Formula & Case & Method & Remark & BE(Pt 4f7/2) relative to the Fermi edge with single-line experimental calibration [eV] & Platinum 4f7/2 core-electron binding energy shift (ΔCEBE) from the same level in the substrate [eV] & Initial-state contribution to the substrate-referenced platinum 4f7/2 binding-energy shift [eV] & Relaxation contribution to the Pt 4f7/2 chemical shift with respect to the substrate peak [eV] \\
\hline
bare Pt(111) & surface Pt atom (bonded to 9 Pt, and to Cl of the adsorbate; level with the adsorbate-free surface's top heavy atom; one of 4 alike) beside the adsorbed product of the step SiH2Cl2 → SiH2Cl* + Cl*, coverage 0.94 per nm² & r²SCAN ΔSCF on r²SCAN+rVV10 geometries & its lab check passed, but had no case like this; the program warned about the relaxation's electronic state; the product may have lower forms & 70.98 & -0.08 & -0.20 & 0.12 \\